Calculated properties

crystal & space group & method & result \\
\hline
Hf$_{2}$CSb & P6$_{3}$/mmc, hexagonal & MACE-MPA-0 (machine-learned potential) & elastic constant C44 105.8 GPa; Poisson's ratio (Hill average) 0.290; longitudinal speed of sound in a polycrystal 4.952 km/s; transverse speed of sound in a polycrystal 2.694 km/s; elastic Debye temperature 345.7 K \\
Mg$_{3}$YPd$_{4}$ & P4/mmm, tetragonal & PET-OMAD-S (machine-learned potential) & elastic constant C44 46.77 GPa; Poisson's ratio (Hill average) 0.390; longitudinal speed of sound in a polycrystal 4.174 km/s; transverse speed of sound in a polycrystal 1.776 km/s; elastic Debye temperature 232.5 K \\
CsZnSbBr6 & P312 & PBEsol & elastic constant C44 5.07 GPa; highest zone-centre vibration of the computed cell 190.3 cm⁻¹; Poisson's ratio (Hill average) 0.344; longitudinal speed of sound in a polycrystal 2.279 km/s; transverse speed of sound in a polycrystal 1.110 km/s; elastic Debye temperature 110.5 K \\
SrSiAs$_{2}$ & I$\bar{4}$2d, tetragonal & PET-MAD-S 1.6+D3(BJ) (machine-learned potential) & elastic constant C44 22.95 GPa; Poisson's ratio (Hill average) 0.322; longitudinal speed of sound in a polycrystal 4.272 km/s; transverse speed of sound in a polycrystal 2.191 km/s; elastic Debye temperature 250.3 K \\
GaGe$_{2}$Sb & I$\bar{4}$2d, tetragonal & MACE-MPA-0 (machine-learned potential) & elastic constant C44 20.51 GPa; Poisson's ratio (Hill average) 0.360; Vickers hardness (empirical estimate) 2.176 GPa; longitudinal speed of sound in a polycrystal 3.544 km/s; transverse speed of sound in a polycrystal 1.658 km/s; elastic Debye temperature 186.0 K \\
Ti$_{4}$GaSi & I422, tetragonal & MACE-MPA-0 (machine-learned potential) & elastic constant C44 62.70 GPa; Poisson's ratio (Hill average) 0.328; longitudinal speed of sound in a polycrystal 6.578 km/s; transverse speed of sound in a polycrystal 3.328 km/s; elastic Debye temperature 441.5 K \\
PdCu$_{2}$Ag & P4/mmm, tetragonal & PET-OMAD-S (machine-learned potential) & elastic constant C44 83.17 GPa; Poisson's ratio (Hill average) 0.353; longitudinal speed of sound in a polycrystal 4.514 km/s; transverse speed of sound in a polycrystal 2.150 km/s; elastic Debye temperature 302.5 K \\
In$_{5}$N$_{2}$P$_{2}$As & R3m, rhombohedral & MACE-MPA-0 (machine-learned potential) & elastic constant C44 22.18 GPa; Poisson's ratio (Hill average) 0.334; Vickers hardness (empirical estimate) 3.919 GPa; longitudinal speed of sound in a polycrystal 4.383 km/s; transverse speed of sound in a polycrystal 2.189 km/s; elastic Debye temperature 258.4 K \\
Ir$_{3}$Zn & I4/mmm, tetragonal & PET-OMat-S (machine-learned potential) & elastic constant C44 156.7 GPa; Poisson's ratio (Hill average) 0.302; longitudinal speed of sound in a polycrystal 4.789 km/s; transverse speed of sound in a polycrystal 2.552 km/s; elastic Debye temperature 349.4 K \\
CaLaAgCu & F-43m & PBEsol & elastic constant C44 25.65 GPa; Drude plasma energy (mean over directions) 4.310 eV; resistivity times mean free path, ρλ (mean over directions) 13.05 10⁻¹⁶ Ω m²; Poisson's ratio (Hill average) 0.315; longitudinal speed of sound in a polycrystal 3.707 km/s; transverse speed of sound in a polycrystal 1.927 km/s \\
Ti$_{4}$AuAg & P4/mmm, tetragonal & MACE-MPA-0 (machine-learned potential) & elastic constant C44 76.77 GPa; Poisson's ratio (Hill average) 0.339; longitudinal speed of sound in a polycrystal 4.861 km/s; transverse speed of sound in a polycrystal 2.398 km/s; elastic Debye temperature 310.6 K \\
ordered Hg$_{0.6}$Zn$_{0.4}$Se & R3m, rhombohedral & Stillinger-Weber (force field) & elastic constant C44 17.63 GPa; Poisson's ratio (Hill average) 0.332; longitudinal speed of sound in a polycrystal 3.463 km/s; transverse speed of sound in a polycrystal 1.738 km/s; elastic Debye temperature 196.4 K \\
InGa$_{4}$P$_{2}$Bi$_{3}$ & R3m, rhombohedral & PET-MAD-S 1.6 (machine-learned potential) & elastic constant C44 26.50 GPa; Poisson's ratio (Hill average) 0.262; longitudinal speed of sound in a polycrystal 3.698 km/s; transverse speed of sound in a polycrystal 2.102 km/s; elastic Debye temperature 228.3 K \\
BaCo2C2 & I4/mmm & PET-OMat-S (machine-learned potential) & elastic constant C44 52.88 GPa; Poisson's ratio (Hill average) 0.219; longitudinal speed of sound in a polycrystal 5.755 km/s; transverse speed of sound in a polycrystal 3.452 km/s; elastic Debye temperature 475.2 K \\
Ti$_{3}$Mo$_{2}$Ni & P4/mmm, tetragonal & PET-OMat-S (machine-learned potential) & elastic constant C44 9.29 GPa; Poisson's ratio (Hill average) 0.435; longitudinal speed of sound in a polycrystal 5.090 km/s; transverse speed of sound in a polycrystal 1.720 km/s; elastic Debye temperature 235.6 K \\
RuIr2Ag & P3m1 & MACE-MPA-0 (machine-learned potential) & elastic constant C44 59.90 GPa; Poisson's ratio (Hill average) 0.321; longitudinal speed of sound in a polycrystal 4.709 km/s; transverse speed of sound in a polycrystal 2.416 km/s; elastic Debye temperature 326.8 K \\
Y$_{2}$ScCu$_{3}$ & P4/mmm, tetragonal & PET-OMAD-S (machine-learned potential) & elastic constant C44 38.77 GPa; Poisson's ratio (Hill average) 0.301; longitudinal speed of sound in a polycrystal 4.537 km/s; transverse speed of sound in a polycrystal 2.419 km/s; elastic Debye temperature 302.4 K \\
InGa$_{2}$Al$_{2}$Sb$_{5}$ & R3m, rhombohedral & PET-OMat-S (machine-learned potential) & elastic constant C44 22.15 GPa; Poisson's ratio (Hill average) 0.257; Vickers hardness (empirical estimate) 3.723 GPa; longitudinal speed of sound in a polycrystal 3.941 km/s; transverse speed of sound in a polycrystal 2.253 km/s; elastic Debye temperature 236.4 K \\
Hf$_{4}$PtCo & P4/mmm, tetragonal & MACE-MPA-0 (machine-learned potential) & elastic constant C44 64.75 GPa; Poisson's ratio (Hill average) 0.330; longitudinal speed of sound in a polycrystal 3.815 km/s; transverse speed of sound in a polycrystal 1.923 km/s; elastic Debye temperature 242.0 K \\
ZnIn$_{2}$Se$_{4}$ & P$\bar{4}$2m, tetragonal & PET-OMat-S (machine-learned potential) & elastic constant C44 26.20 GPa; Poisson's ratio (Hill average) 0.273; longitudinal speed of sound in a polycrystal 3.377 km/s; transverse speed of sound in a polycrystal 1.888 km/s; elastic Debye temperature 205.2 K \\
Sc2HfCdC & P4/mmm & PET-OMAD-S (machine-learned potential) & elastic constant C44 71.73 GPa; Poisson's ratio (Hill average) 0.220; longitudinal speed of sound in a polycrystal 5.361 km/s; transverse speed of sound in a polycrystal 3.214 km/s; elastic Debye temperature 404.2 K \\
ordered Sr$_{2}$Zn$_{0.5}$Mg$_{0.5}$ & P4/mmm, tetragonal & MACE-MPA-0 (machine-learned potential) & elastic constant C44 14.21 GPa; Poisson's ratio (Hill average) 0.235; longitudinal speed of sound in a polycrystal 3.336 km/s; transverse speed of sound in a polycrystal 1.964 km/s; elastic Debye temperature 189.3 K \\
LiAlS$_{2}$ & I$\bar{4}$2d, tetragonal & PET-OMat-S+D3(BJ) (machine-learned potential) & elastic constant C44 37.12 GPa; Poisson's ratio (Hill average) 0.300; longitudinal speed of sound in a polycrystal 6.264 km/s; transverse speed of sound in a polycrystal 3.349 km/s; elastic Debye temperature 416.3 K \\
AuIn$_{5}$S$_{4}$Se$_{4}$ & P$\bar{4}$2m, tetragonal & PBEsol & elastic constant C44 18.29 GPa; Poisson's ratio (Hill average) 0.304; longitudinal speed of sound in a polycrystal 2.999 km/s; transverse speed of sound in a polycrystal 1.590 km/s; elastic Debye temperature 178.1 K \\
Y$_{3}$Ir$_{2}$Pd & P4/mmm, tetragonal & MACE-MPA-0 (machine-learned potential) & elastic constant C44 41.63 GPa; Poisson's ratio (Hill average) 0.361; longitudinal speed of sound in a polycrystal 3.950 km/s; transverse speed of sound in a polycrystal 1.840 km/s; elastic Debye temperature 224.3 K \\
La$_{2}$Zn$_{2}$GeSn & P$\bar{6}$m2, hexagonal & MACE-MPA-0 (machine-learned potential) & elastic constant C44 43.46 GPa; Poisson's ratio (Hill average) 0.226; longitudinal speed of sound in a polycrystal 4.090 km/s; transverse speed of sound in a polycrystal 2.434 km/s; elastic Debye temperature 274.2 K \\
SrFe$_{2}$Sb$_{2}$ & P$\bar{3}$m1, trigonal & PET-OMat-S (machine-learned potential) & elastic constant C44 20.88 GPa; Poisson's ratio (Hill average) 0.415; longitudinal speed of sound in a polycrystal 3.107 km/s; transverse speed of sound in a polycrystal 1.184 km/s; elastic Debye temperature 138.4 K \\
NaRhSSe & R3m & PET-MAD-S 1.6 (machine-learned potential) & elastic constant C44 12.94 GPa; Poisson's ratio (Hill average) 0.330; longitudinal speed of sound in a polycrystal 4.384 km/s; transverse speed of sound in a polycrystal 2.208 km/s; elastic Debye temperature 274.8 K \\
ScZr4 & I4/m & PET-OMAD-S (machine-learned potential) & elastic constant C44 40.98 GPa; Poisson's ratio (Hill average) 0.367; longitudinal speed of sound in a polycrystal 4.090 km/s; transverse speed of sound in a polycrystal 1.874 km/s; elastic Debye temperature 223.5 K \\
Ga$_{2}$B$_{4}$As$_{3}$Sb$_{3}$ & P3m1, trigonal & PET-OMat-S (machine-learned potential) & elastic constant C44 50.45 GPa; Poisson's ratio (Hill average) 0.216; Vickers hardness (empirical estimate) 8.881 GPa; longitudinal speed of sound in a polycrystal 5.416 km/s; transverse speed of sound in a polycrystal 3.260 km/s; elastic Debye temperature 400.0 K \\
MgBeZn$_{4}$S$_{6}$ & P3m1, trigonal & PET-OMat-S (machine-learned potential) & elastic constant C44 27.62 GPa; Poisson's ratio (Hill average) 0.297; longitudinal speed of sound in a polycrystal 5.689 km/s; transverse speed of sound in a polycrystal 3.059 km/s; elastic Debye temperature 376.4 K \\
RbLiTeCl$_{6}$ & P312, trigonal & PET-MAD-S 1.6 (machine-learned potential) & elastic constant C44 7.57 GPa; Poisson's ratio (Hill average) 0.296; longitudinal speed of sound in a polycrystal 3.017 km/s; transverse speed of sound in a polycrystal 1.624 km/s; elastic Debye temperature 171.3 K \\